Zr6Pb2O in P4/mnc, tetragonal by r2SCAN => unscreened plasma energy of the conduction electrons 2.27 eV, lowest-energy plasmon 15.65 eV, solar absorptance of an opaque sample 43 %, daylight transmittance of a 10 nm film 28 %, hyperbolic bandwidth 0.00 eV, mean imaginary dielectric constant ε₂ due to interband transitions at wavelengths of 800 to 2500 nm 45
La2MgPt4Sn3 in P-4m2, tetragonal by r2SCAN => unscreened plasma energy of the conduction electrons 3.68 eV, unscreened plasma energy (minimum over polarisation directions) 2.38 eV, lowest-energy plasmon 12.12 eV, −ε′/ε″ (633 nm) 0.13, solar absorptance of an opaque sample 43 %, daylight transmittance of a 10 nm film 35 %
Au7Al3 in P6_3mc, hexagonal by r2SCAN => unscreened plasma energy of the conduction electrons 4.98 eV, unscreened plasma energy (minimum over polarisation directions) 4.44 eV, −ε′/ε″ (633 nm) 0.57, solar absorptance of an opaque sample 29 %, daylight transmittance of a 10 nm film 21 %, hyperbolic bandwidth 0.00 eV
SrScMg2 in P4/mmm, tetragonal by r2SCAN => unscreened plasma energy of the conduction electrons 3.78 eV, unscreened plasma energy (minimum over polarisation directions) 2.84 eV, lowest-energy plasmon 10.24 eV, −ε′/ε″ (633 nm) 0.26, solar absorptance of an opaque sample 41 %, daylight transmittance of a 10 nm film 36 %